polar orthorhombic (Pca21) ZrO2 with V on 6.25% of the cation sites and N on 3.12% of the anion sites, stress-free, one quasi-random Zr30V2O62N2 cell, single domain, axis 1 the long one and 3 along the polarization as counted from fluorite by PBEsol (remark: not checked against measurements; functionals disagree widely) → piezoelectric coefficient d33 -2.2 pm/V, d33,f with in-plane substrate clamping, along c -4.89 pm/V
Pca2₁ HfO2 with La on 6.25% and P on 6.25% of the cation sites, mechanically free, single Hf28La2P2O64 SQS, monodomain, long axis as 1, polarization as 3, sign of P taken from the fluorite reference by r2SCAN (remark: not checked against measurements) → piezoelectric coefficient d33 -3.6 pm/V, piezoelectric coefficient d31 -5.9 pm/V, piezoelectric coefficient d32 -3.7 pm/V, piezoelectric coefficient d15 7.5 pm/V, piezoelectric coefficient d24 -3.9 pm/V, d33,f with in-plane substrate clamping, along c -6.48 pm/V
wurtzite GaN alloyed with Sr and Sn at 8.33% and 8.33% of the cation sites, respectively, zero pressure, one Ga40Sr4Sn4N48 SQS, single-domain state by r2SCAN+rVV10 (remark: this method missed its lab check) → piezoelectric coefficient d33 3.7 pm/V, piezoelectric coefficient d31 -1.9 pm/V, piezoelectric coefficient d15 -4.6 pm/V, d33,f with in-plane substrate clamping, along c 2.50 pm/V
Pca2₁ ZrO2 with Mg on 6.25% and Nb on 12.5% of the cation sites, mechanically free, single Zr26Nb4Mg2O64 SQS, monodomain, long axis as 1, polarization as 3, sign of P taken from the fluorite reference by r2SCAN+rVV10 (remark: not checked against measurements) → piezoelectric coefficient d33 -2.5 pm/V, piezoelectric coefficient d31 -5.4 pm/V, piezoelectric coefficient d32 -3.2 pm/V, piezoelectric coefficient d15 -4.0 pm/V, piezoelectric coefficient d24 9.9 pm/V, d33,f with in-plane substrate clamping, along c -4.91 pm/V
Se-substituted polar orthorhombic ZrO2 (Pca2_1) with Se on 3.12% of the anion sites, σ = 0, Zr32O62Se2 simulation cell, monodomain, direction 1 = longest axis, direction 3 = +P defined from the fluorite structure by r2SCAN (remark: not checked against measurements) → piezoelectric coefficient d33 -2.4 pm/V, piezoelectric coefficient d31 -1.8 pm/V, piezoelectric coefficient d32 -6.0 pm/V, piezoelectric coefficient d15 -3.7 pm/V, piezoelectric coefficient d24 11.7 pm/V, d33,f with in-plane substrate clamping, along c -5.05 pm/V
polar o-Hf0.5Zr0.5O2 with 6.25% of the cations replaced by Tb and 1.56% of the O sites left vacant as compensation, mechanically free, single Hf15Zr15Tb2O63 SQS, monodomain, long axis as 1, polarization as 3, sign of P taken from the fluorite reference by r2SCAN (remark: not checked against measurements) → piezoelectric coefficient d33 -1.8 pm/V, piezoelectric coefficient d31 -2.9 pm/V, piezoelectric coefficient d32 -2.6 pm/V, piezoelectric coefficient d15 -3.3 pm/V, piezoelectric coefficient d24 7.6 pm/V, d33,f with in-plane substrate clamping, along c -3.50 pm/V
wurtzite GaN alloyed with Li and Zr at 8.33% and 16.7% of the cation sites, respectively, zero pressure, one Ga36Zr8Li4N48 SQS, single-domain state by HSE06 (remark: the same calculation in r2SCAN+rVV10 missed its lab check) → piezoelectric coefficient d33 9.6 pm/V, piezoelectric coefficient d31 -3.4 pm/V, piezoelectric coefficient d15 -3.5 pm/V, d33,f with in-plane substrate clamping, along c 6.80 pm/V
Pca2₁ HfO2 with Ca on 6.25% and Ta on 12.5% of the cation sites, mechanically free, single Hf26Ta4Ca2O64 SQS, monodomain, long axis as 1, polarization as 3, sign of P taken from the fluorite reference by LDA (remark: not checked against measurements) → piezoelectric coefficient d33 -1.8 pm/V, piezoelectric coefficient d31 -1.9 pm/V, piezoelectric coefficient d32 -1.9 pm/V, piezoelectric coefficient d15 -0.7 pm/V, piezoelectric coefficient d24 10.2 pm/V, d33,f with in-plane substrate clamping, along c -3.08 pm/V
wurtzite GaN with Nd on 33.3% of the cation sites, stress-free, one quasi-random Ga32Nd16N48 cell, single domain by r2SCAN+rVV10 (remark: this method missed its lab check) → piezoelectric coefficient d33 12.2 pm/V, piezoelectric coefficient d31 -6.9 pm/V, piezoelectric coefficient d15 -11.2 pm/V, d33,f with in-plane substrate clamping, along c 5.48 pm/V
polar orthorhombic (Pca21) Hf0.5Zr0.5O2 with Al on 3.12% of the cation sites, Gd on 3.12% of the cation sites and compensating vacancies on 1.56% of the O sites, stress-free, one quasi-random Hf15Zr15AlGdO63 cell, single domain, axis 1 the long one and 3 along the polarization as counted from fluorite by HSE06 (remark: not checked against measurements) → piezoelectric coefficient d33 -1.8 pm/V, piezoelectric coefficient d31 -5.3 pm/V, piezoelectric coefficient d32 -1.6 pm/V, piezoelectric coefficient d15 -4.2 pm/V, piezoelectric coefficient d24 8.1 pm/V, d33,f with in-plane substrate clamping, along c -3.57 pm/V
Pca2₁ HfO2 with La on 3.12% and V on 3.12% of the cation sites, mechanically free, single Hf30LaVO64 SQS, monodomain, long axis as 1, polarization as 3, sign of P taken from the fluorite reference by HSE06 (remark: not checked against measurements) → piezoelectric coefficient d33 -2.2 pm/V, piezoelectric coefficient d31 -8.9 pm/V, piezoelectric coefficient d32 -0.9 pm/V, piezoelectric coefficient d15 -10.2 pm/V, piezoelectric coefficient d24 5.7 pm/V, d33,f with in-plane substrate clamping, along c -4.23 pm/V
Pca2₁ ZrO2 with Si on 3.12% and Sn on 3.12% of the cation sites, mechanically free, single Zr30SiSnO64 SQS, monodomain, long axis as 1, polarization as 3, sign of P taken from the fluorite reference by r2SCAN+rVV10 (remark: not checked against measurements) → piezoelectric coefficient d33 -3.6 pm/V, piezoelectric coefficient d31 -6.3 pm/V, piezoelectric coefficient d32 -3.5 pm/V, piezoelectric coefficient d15 -6.8 pm/V, piezoelectric coefficient d24 12.0 pm/V, d33,f with in-plane substrate clamping, along c -6.02 pm/V
Pca2₁ ZrO2 with Ba on 6.25% and Nb on 12.5% of the cation sites, mechanically free, single Zr26Nb4Ba2O64 SQS, monodomain, long axis as 1, polarization as 3, sign of P taken from the fluorite reference by r2SCAN+rVV10 (remark: not checked against measurements) → piezoelectric coefficient d33 -1.6 pm/V, piezoelectric coefficient d31 -5.6 pm/V, piezoelectric coefficient d32 -5.5 pm/V, piezoelectric coefficient d15 -4.7 pm/V, piezoelectric coefficient d24 8.1 pm/V, d33,f with in-plane substrate clamping, along c -5.08 pm/V
Pca2₁ ZrO2 with Mg on 6.25% and Mo on 6.25% of the cation sites, mechanically free, single Zr28Mg2Mo2O64 SQS, monodomain, long axis as 1, polarization as 3, sign of P taken from the fluorite reference by HSE06 (remark: not checked against measurements) → piezoelectric coefficient d33 -3.1 pm/V, piezoelectric coefficient d31 -12.2 pm/V, piezoelectric coefficient d32 -2.9 pm/V, piezoelectric coefficient d15 -9.0 pm/V, piezoelectric coefficient d24 7.0 pm/V, d33,f with in-plane substrate clamping, along c -5.60 pm/V